Calculated properties

rhombohedral gadolinium silver oxide GdAgO$_{2}$ (space group No. 166) / HSE06 / formation energy per atom -2.3 eV atom⁻¹
tetragonal AgSbSn$_{2}$ (space group No. 123) / PBEsol / formation energy per atom 0.1 eV atom⁻¹
monoclinic LaSeO$_{3}$F (space group No. 11) / SevenNet-l3i5+D3(BJ) (machine-learned potential) / formation energy per atom -2.4 eV atom⁻¹
orthorhombic Sc$_{4}$As$_{3}$S (space group No. 65) / r2SCAN+SOC / formation energy per atom -1.8 eV atom⁻¹